formula & symmetry & theory & result \\
\hline
Ho$_5$GaS$_4$ & I4/m & r2SCAN & bulk modulus 91 GPa \\
Sr2Cu2ZrSe5 & C2/m & r²SCAN+rVV10 & magnetic moment 0.00 μ_B/atom \\
Li3VO4 & Pmn21 & r2SCAN & magnetic moment 0.00 μ_B/atom \\
Mg$_5$Al$_2$ & Ibam & r2SCAN & r²SCAN ΔE$_{ads}$(O) -2.035 eV \\